Computed values

1. solid La(thd)3(C7H10N2) (C7H10N2 has SMILES CN(C)c1ccncc1), molecular crystal, P21 symmetry, 2 formula units per primitive cell, putative structure isotypic with the Sm analogue: rev-vdW-DF2 mean La-O bond length 2.436 angstrom, mean La-N bond length 2.673 angstrom, closest intermolecular C···H contact 2.68 angstrom, closest intermolecular H···H contact 2.12 angstrom, closest intermolecular C···C contact 3.38 angstrom, closest intermolecular La···C contact 4.29 angstrom
2. solid La(bipy)(hfac)3, hypothetical P1̄ molecular crystal with the packing of its Tb counterpart, primitive cell with Z = 4, disorder represented by an ordered model: rev-vdW-DF2 mean La-O bond length 2.489 angstrom, mean La-N bond length 2.655 angstrom, closest intermolecular F···H contact 2.34 angstrom, closest intermolecular F···C contact 3.05 angstrom, closest intermolecular F···F contact 2.75 angstrom, closest intermolecular La···F contact 4.26 angstrom